DFT results

migration of atomic silicon into the Mo(321) stepped surface (θ = 1.8 Si atoms nm⁻², penetration from the preferred surface site to the preferred site 2.15–4.3 Å deep) was studied in RPBE + harmonic transition-state theory on rescaled rev-vdW-DF2 geometries and vibrations (remark: not checked against measurements; a whole plane shifted sideways, so it may depend on the slab's size; a lower route may have been missed; the saddle leads to a state with a displaced host atom), where its log10 of the rate coefficient in 1/s at 200 °C equals -57.4, its log10 of the rate coefficient in 1/s at 300 °C equals -45.3 and its log10 of the rate coefficient in 1/s at 400 °C equals -36.7.